optB88-vdW//r2SCAN+rVV10 predicts that the reaction Ru(cymene)(chd) → C16H21Ru* + H* (by C-H scission; Ru(cymene)(chd) = (1,3-cyclohexadiene)(p-cymene)ruthenium) at a full inhibitor layer of (dimethylamino)trimethylsilane (bound by SiMe3(NMe2) → SiC5H14N* + ½ H2; 1.9 per nm²) on clean Ru(0001) surface (slab cell with a surface area of 1.57 nm²) (remark: not checked against measurements; the inhibitors move aside, over an unknown barrier) has a ΔETS (vs. separated reactants) of 1.10 eV, a barrier height measured from the adsorbed state of 1.86 eV, a TS energy on the inhibited surface relative to that on the uninhibited surface, each at its best site of 2.84 eV and a reaction energy to the adsorbed products, relative to the separated reactants of 0.83 eV.

r2SCAN+rVV10 gives the reaction Ru(EtCp)2 → C14H17Ru* + H* (by C-H scission; Ru(EtCp)2 = bis(ethylcyclopentadienyl)ruthenium) at a full inhibitor layer of ethanol (bound by EtOH → C2H5O* + ½ H2; 5.9 per nm²) on bare Mo(110) (1.54 nm² cell) (remark: not checked against measurements; an unconfirmed saddle) a ΔETS (vs. separated reactants) of 0.68 eV, a barrier height measured from the adsorbed state of 1.37 eV and a TS energy on the inhibited surface relative to that on the uninhibited surface, each at its best site of 3.77 eV.

r2SCAN+rVV10 predicts that the reaction O-H* + HfCp(OMe)3 → O-Hf(C5H5)(OMe)2* + MeOH (HfCp(OMe)3 = (cyclopentadienyl)trimethoxohafnium) at a full inhibitor layer of bis(dimethylamino)dimethylsilane (bound by SiMe2(NMe2)2 + H* → SiC4H12N* + C2H7N; 2.1 per nm²) on amorphous SiO2 with 4.1 OH/nm² (slab cell with a surface area of 1.45 nm²) (remark: not checked against measurements; one patch of a glass that a learned potential made; the slab has a lower form) has a ΔETS (vs. separated reactants) of -0.15 eV, a barrier height measured from the adsorbed state of 0.61 eV, a TS energy on the inhibited surface relative to that on the uninhibited surface, each at its best site of 0.99 eV, a reaction energy to the adsorbed products, relative to the separated reactants of -0.66 eV and an energy of the separated products relative to the separated reactants of -0.18 eV.

r2SCAN+rVV10 gives the reaction MoF6 → MoF5* + F* at a full inhibitor layer of acetic acid (bound by AcOH + NH2* → C2H3O2* + NH3; 4.3 per nm²), less one molecule per cell, on amorphous Si3N4 with 4.3×10¹⁴ cm⁻² NH2 and 4.3×10¹⁴ cm⁻² NH (slab cell with a surface area of 1.16 nm²) (remark: not checked against measurements; its edge-sharing tetrahedra may be unusually reactive; one patch of a glass that a learned potential made; the slab has a lower form) a ΔETS (vs. separated reactants) of -0.40 eV, a barrier height measured from the adsorbed state of 0.50 eV, a TS energy on the inhibited surface relative to that on the uninhibited surface, each at its best site of 0.24 eV and a reaction energy to the adsorbed products, relative to the separated reactants of -1.31 eV.

r2SCAN on r2SCAN+rVV10 geometries predicts that the reaction Si-OH + H2O → Si-OH + H2O of one molecule with one Si-OH bond in amorphous SiO2 network averaging 1/6 OH group per Si atom (model stoichiometry Si36O75H6) (minimum encountered when sampling such bonds) (remark: barely checked against measurements; the glass is a bond-switching model; probably about 0.2 eV too low, to judge by coupled cluster on molecules) has an E(TS) − E(free molecule) − E(empty glass) of 0.81 eV.

HSE06-D3(BJ)//r2SCAN+rVV10 gives the reaction O-H* + Ru(tmm)(CO)3 → O-Ru(CO)3(tmm·H)* (Ru(tmm)(CO)3 = tricarbonyl(trimethylenemethane)ruthenium) at a full inhibitor layer of aniline (bound by aniline + OH* → C6H6N* + H2O; 3.9 per nm²), less one molecule per cell, on amorphous Ta2O5 with 4.7 OH/nm² (slab cell with a surface area of 1.27 nm²) (remark: not checked against measurements; one patch of a glass that a learned potential made; the slab has a lower form) a ΔETS (vs. separated reactants) of 0.64 eV, a barrier height measured from the adsorbed state of 1.29 eV, a TS energy on the inhibited surface relative to that on the uninhibited surface, each at its best site of 0.50 eV and a reaction energy to the adsorbed products, relative to the separated reactants of -0.57 eV.

r2SCAN+rVV10 gives the reaction Ru(dmbd)(CO)3 → Ru(dmbd)(CO)2* + CO* (Ru(dmbd)(CO)3 = tricarbonyl(2,3-dimethylbutadiene)ruthenium) at a full inhibitor layer of butanethiol (bound by BuSH → C4H9S* + ½ H2; 6.1 per nm²) on clean Cu(111) surface (slab cell with a surface area of 1.48 nm²) (remark: not checked against measurements; a surface atom is drawn up, over an unknown barrier; from a constrained structure, not a true saddle) a ΔETS (vs. separated reactants) of 4.45 eV and a barrier height measured from the adsorbed state of 4.85 eV.

rev-vdW-DF2//r2SCAN+rVV10 gives the reaction [C4H12NSi]* + MoCl5 → Cl* + [C4H12NSi]MoCl4* at a full inhibitor layer of (dimethylamino)trimethylsilane (bound by SiMe3(NMe2) → SiC4H12N* + CH3*; 0.9 per nm²) on bare amorphous Al2O3 (1.11 nm² cell) (remark: not checked against measurements; from a constrained structure, not a true saddle; one patch of a glass that a learned potential made; the true top may be higher) a ΔETS (vs. separated reactants) of 0.37 eV and a barrier height measured from the adsorbed state of 1.65 eV.

optB88-vdW//r2SCAN+rVV10 predicts that the reaction C6H17N2Si* + H2 → SiMe2(NMe2)2 + H* at a full inhibitor layer of bis(dimethylamino)dimethylsilane (bound by SiMe2(NMe2)2 → SiC6H17N2* + ½ H2; 0.7 per nm²) on clean Co(0001) surface (slab cell with a surface area of 1.47 nm²) (remark: r2SCAN+rVV10 missed its lab check on layers' densities and losses; a higher saddle may lie on the way) has a ΔETS (vs. separated reactants) of 0.40 eV.

r2SCAN+rVV10 gives the reaction HfI4 → HfI4* (between the inhibitors) at a full inhibitor layer of bis(dimethylamino)dimethylsilane (bound by SiMe2(NMe2)2 → SiC4H12N* + C2H6N*; 1.3 per nm²) on bare W(110) (1.48 nm² cell) (remark: not checked against measurements; the inhibitors move aside, over an unknown barrier; the top may be a constrained point on the way into the layer) a ΔETS (vs. separated reactants) of 0.39 eV and a barrier height measured from the adsorbed state of 0.97 eV.

r2SCAN+rVV10 gives the reaction [C4H7O]* + Ru(chd)(CO)3 → [C4H7O]Ru(chd)(CO)2* + CO (Ru(chd)(CO)3 = tricarbonyl(1,3-cyclohexadiene)ruthenium) at a full inhibitor layer of butanal (bound by butanal → C4H7O* + ½ H2; 5.6 per nm²), less one molecule per cell, on clean TiN(100) (slab cell with a surface area of 1.78 nm²) (remark: not checked against measurements) a ΔETS (vs. separated reactants) of 1.90 eV, a reaction energy to the adsorbed products, relative to the separated reactants of 0.95 eV and an energy of the separated products relative to the separated reactants of 1.03 eV.

r2SCAN on r2SCAN+rVV10 geometries predicts that the reaction Si-CH3 + HBr → Si-Br + CH4 of one molecule with one Si-CH3 bond in amorphous SiCN:H with a hydrogen content of 39 at.% (simulation cell Si36N22C28H54) (minimum encountered when sampling such bonds) (remark: barely checked against measurements; the glass is a bond-switching model; probably about 0.2 eV too low, to judge by coupled cluster on molecules; a higher saddle may lie on the way) has an E(TS) − E(free molecule) − E(empty glass) of 0.74 eV.

ωB97M-V//r2SCAN+rVV10 gives the reaction [C4H10O3P]H* + HfCl4 → [C4H10O3P]HfCl3* + HCl at a full inhibitor layer of butylphosphonic acid (bound by BuPO3H2 + OH* → PC4H10O3* + H2O; 3.4 per nm²), less one molecule per cell, on amorphous TiO2 with 4.1 OH/nm² (slab cell with a surface area of 1.46 nm²) (remark: not checked against measurements; an unconfirmed saddle; one patch of a glass that a learned potential made; the reference layer relaxed to a lower form) a ΔETS (vs. separated reactants) of -0.72 eV and a barrier height measured from the adsorbed state of 0.74 eV.

r2SCAN+rVV10 predicts that the reaction Al-N + NH3 → Al-NH2 + H-N of one molecule with one Al-N bond in amorphous AlN (at one 2.06 Å bond picked for a low transition state, with the attacked Al bonded to 5 N, and the leaving N to 4 Al at angles of 99°, 116° and 137° to the bond) (remark: barely checked against measurements; a learned potential made the glass; other bonds change too; probably about 0.2 eV too low, to judge by coupled cluster on molecules; the search is unsure in glasses with a metal) has an E(TS) − E(free molecule) − E(empty glass) of 0.62 eV.

r2SCAN+rVV10 predicts that the reaction [C2H3O2]* + HfCl4 → Cl* + [C2H3O2]HfCl3 at a full inhibitor layer of acetic acid (bound by AcOH + OH* → C2H3O2* + H2O; 3.4 per nm²), less one molecule per cell, on amorphous WO3 with 4.1 OH/nm² (model of the native oxide on W) (slab cell with a surface area of 1.46 nm²) (remark: not checked against measurements; from a constrained structure, not a true saddle; one patch of a glass that a learned potential made) has a ΔETS (vs. separated reactants) of -0.28 eV.

optB88-vdW//r2SCAN+rVV10 predicts that the reaction O-H* + Ru(EtCp)2 → O-Ru(EtCp)* + EtCpH (Ru(EtCp)2 = bis(ethylcyclopentadienyl)ruthenium) at a full inhibitor layer of (dimethylamino)trimethylsilane (bound by SiMe3(NMe2) + H* → SiC3H9* + C2H7N; 2.5 per nm²) on amorphous HfO2 with 6.7 OH per nm² (1.19 nm² cell) (remark: not checked against measurements; an unconfirmed saddle; one patch of a glass that a learned potential made) has a ΔETS (vs. separated reactants) of 1.94 eV, a barrier height measured from the adsorbed state of 3.10 eV and a TS energy on the inhibited surface relative to that on the uninhibited surface, each at its best site of 1.54 eV.

HSE06-D3(BJ)//r2SCAN+rVV10 gives the reaction O-H* + HfCl4 → O-HfCl3* + HCl at a full inhibitor layer of (dimethylamino)trimethylsilane (bound by SiMe3(NMe2) + H* → SiC3H9* + C2H7N; 3.0 per nm²), less one molecule per cell, on hydroxylated m-ZrO2(-111) with 4.5 × 10¹⁴ bridging OH/cm² (slab cell with a surface area of 1.33 nm²) (remark: not checked against measurements) a ΔETS (vs. separated reactants) of -1.77 eV, a barrier height measured from the adsorbed state of 0.79 eV, a TS energy on the inhibited surface relative to that on the uninhibited surface, each at its best site of 1.04 eV, a reaction energy to the adsorbed products, relative to the separated reactants of -2.21 eV and an energy of the separated products relative to the separated reactants of -1.88 eV.

r2SCAN+rVV10 predicts that the reaction O-H* + WCl5 → O-WCl4* + HCl on model native oxide of Cu: Cu2O(100), bridging OH coverage 5.6 per nm² (slab cell with a surface area of 1.43 nm²) (remark: this method missed its lab check on barriers) has a ΔETS (vs. separated reactants) of -1.64 eV.

r2SCAN+rVV10 predicts that the reaction O-H* + TiCl4 → O-TiCl3* + HCl on native-oxide model for ruthenium consisting of a disordered RuO2 layer on Ru(0001) with 3.8 OH per square nanometre (slab cell with a surface area of 1.57 nm²) (remark: this method missed its lab check on barriers; a structure isn't fully relaxed; one patch of a glass that a learned potential made; other bonds change too) has a ΔETS (vs. separated reactants) of -1.09 eV.

r2SCAN on r2SCAN+rVV10 geometries predicts that the reaction La-O + H2O → La-OH + H-O of one molecule with one La-O bond in amorphous LaAlO3 (at one 2.5 Å bond picked as typical, with the attacked La bonded to 8 O, and the leaving O to 1 Al and 3 La at angles of 92°, 98° and 104° to the bond) (remark: barely checked against measurements; a learned potential made the glass; other bonds change too; probably about 0.2 eV too low, to judge by coupled cluster on molecules; the search is unsure in glasses with a metal; the attacked bond doesn't fully break; a higher saddle may lie on the way) has an E(TS) − E(free molecule) − E(empty glass) of 0.57 eV.

PBE0-D3(BJ) on r2SCAN+rVV10 geometries gives the reaction C=C + HF → C(F)-CH of one molecule with one C=C bond in C96H54 model of a-C:H at 36 at% H (at one 1.34 Å bond picked as typical, with the attacked C bonded to 3 C, and the double bond's other C to 1 H and 2 C at angles of 118° and 118° to the bond) (remark: barely checked against measurements; the glass is a bond-switching model; probably about 0.2 eV too low, to judge by coupled cluster on molecules) an E(TS) − E(free molecule) − E(empty glass) of 2.06 eV and an activation energy relative to the molecule's lowest-energy state next to the bond of 0.89 eV.

r2SCAN on r2SCAN+rVV10 geometries predicts that the reaction Si-O + HCl → Si-Cl + H-O of one molecule with one Si-O bond in organosilicate glass (SiCOH) with CH3/Si = 1 (Si22C22O33H66 model) (for one representative 1.63 Å Si–O bond, attacked Si coordinated by 3 O and 1 C, leaving O by 2 Si, Si–O–Si angle 145°) (remark: barely checked against measurements; the glass is a bond-switching model; probably about 0.2 eV too low, to judge by coupled cluster on molecules) has an E(TS) − E(free molecule) − E(empty glass) of 1.52 eV and an activation energy relative to the molecule's lowest-energy state next to the bond of 1.80 eV.

r2SCAN+rVV10 gives the reaction Si-CH3 + HCl → Si-Cl + CH4 of one molecule with one Si-CH3 bond in organosilicate glass (SiCOH) with two methyl groups to three Si (modelled as Si27C18O45H54) (at one 1.84 Å bond picked as typical, with the attacked Si bonded to 3 O and 1 C, and the leaving C to 3 H and 1 Si at angles of 111°, 111° and 111° to the bond) (remark: barely checked against measurements; the glass is a bond-switching model; probably about 0.2 eV too low, to judge by coupled cluster on molecules) an E(TS) − E(free molecule) − E(empty glass) of 1.66 eV and an activation energy relative to the molecule's lowest-energy state next to the bond of 1.91 eV.

RPBE//r2SCAN+rVV10 gives the reaction AsH3(g) → AsH2* + H* (dissociative adsorption) at the two atoms of one dimer (bare Si and bare Si) on clean Si(001)-2×1 with a single As atom immediately beneath the site (lateral cell area of 2.36 nm²) (remark: r2SCAN+rVV10 missed its lab check on barriers) a relative energy of the transition state (zero = separated reactants) of 0.21 eV.